Calculated properties

Formula & Symmetry & System & experiment & Functional & Remark & Result \\
\hline
Nb3Ir & Pm-3n & - & superconducting temperature = 1.7 K & PBEsol with spin–orbit coupling & - & electron-phonon coupling parameter λ$_{ep}$ 0.74; proportion of the total e-ph coupling strength λ carried by the three lowest-lying branches 10 %; superconducting critical temperature T$_{c}$ 6.4 K; superconducting critical temperature T$_{c}$ (anisotropic calculation) 7.4 K; McMillan T$_{c}$ 6.7 K; T$_{c}$^AD 6.9 K \\
AgBi$_{2}$Se$_{3}$Cl & P2$_{1}$/m, No. 11 & free carriers (electrons) & - & r2SCAN with spin–orbit coupling & The undoped crystal's own electrons and holes change the coefficient by 10 μV/K or more up to 10¹⁸ per cm³ at 600 K and up to 10¹⁹ at 900 K, and the second set's often at heavier doping and lower temperature too. Those values, of which some even have their sign reversed, hang on the gap, and on giving electrons and holes the same relaxation time. r2SCAN usually makes a gap too narrow. HSE06 gives these bands a gap of 0.81 eV & absolute Seebeck coefficient S(T = 900 K) at doping level N = 1e+18 cm⁻³ 29 μV K⁻¹; absolute Seebeck coefficient S(T = 900 K) at doping level N = 1e+19 cm⁻³ -176 μV K⁻¹; absolute Seebeck coefficient S(T = 900 K) at doping level N = 1e+20 cm⁻³ -231 μV K⁻¹; absolute Seebeck coefficient S(T = 900 K) at doping level N = 1e+21 cm⁻³ -83 μV K⁻¹ \\